Simulation summary

Nb6IrPt (space group Pm-3) by r2SCAN meta-GGA → mean density of states in a window of roughly ±0.4 eV centred on EF 0.849 states/eV per atom, GH 99.39 GPa, Hill Young's modulus EH 260.2 GPa, maximum phonon frequency at Γ (simulation cell) 279.5 1/cm, formation energy referenced to the Pm-3n phases of Nb3Pt and Nb3Ir -1.791 meV per atom, isotropic Poisson ratio (VRH) 0.309
Au3 In1 O6 Tl2 (space group C2/m) by DFT-LDA → mean density of states in a window of roughly ±0.4 eV centred on EF 0.272 states/eV per atom
Ge4 Ta3 Ti1 Zr4 (space group I-42m) by HSE06 hybrid DFT → mean density of states in a window of roughly ±0.4 eV centred on EF 0.393 states/eV per atom, GH 82.56 GPa, Hill Young's modulus EH 210.8 GPa, elastic constant C11 348.6 GPa, elastic constant C12 30.77 GPa, elastic constant C13 82.60 GPa
rhodium monoboride (space group I4/mmm) by MS-B86bl → mean density of states in a window of roughly ±0.4 eV centred on EF 0.376 states/eV per atom
Fe3 O6 V1 (space group R3) by GGA-PBEsol (remark: not the ground state) → mean density of states in a window of roughly ±0.4 eV centred on EF 0.663 states/eV per atom, spin polarisation of the electronic states near the Fermi level -51.49 %, GH 65.95 GPa, Hill Young's modulus EH 176.9 GPa, largest local spin magnetic moment μ_spin 3.643 μB, isotropic Poisson ratio (VRH) 0.341
C1 Ti1 V1 (space group I-42d) by GGA-PBEsol → mean density of states in a window of roughly ±0.4 eV centred on EF 0.555 states/eV per atom
Pd2 Ta1 (space group Cmcm) by DFT-LDA → mean density of states in a window of roughly ±0.4 eV centred on EF 0.584 states/eV per atom
Al1 As3 Ga7 N5 (space group P3m1) by SOGGA → mean density of states in a window of roughly ±0.4 eV centred on EF 0.099 states/eV per atom
Gd1 La1 Mg2 Pt4 Sc4 (space group C2/m) by GGA-PBEsol → mean density of states in a window of roughly ±0.4 eV centred on EF 0.845 states/eV per atom, spin polarisation of the electronic states near the Fermi level -9.14 %, GH 26.22 GPa, Hill Young's modulus EH 70.96 GPa, maximum phonon frequency at Γ (simulation cell) 301.5 1/cm, largest local spin magnetic moment μ_spin 7.065 μB
Au1 Ba3 Sr1 Zn1 (space group Pmm2) by r2SCAN meta-GGA → mean density of states in a window of roughly ±0.4 eV centred on EF 1.157 states/eV per atom, maximum phonon frequency at Γ (simulation cell) 100.0 1/cm
Ag2 Ba1 Mg1 Sr2 (space group I4mm) by r2SCAN+SOC → mean density of states in a window of roughly ±0.4 eV centred on EF 0.781 states/eV per atom, formation energy referenced to the P4/mmm phases of Ba3MgAg2 and Sr3MgAg2 4.994 meV per atom
Ag3 Si1 (space group C2/m) by HSE06 hybrid DFT → mean density of states in a window of roughly ±0.4 eV centred on EF 0.283 states/eV per atom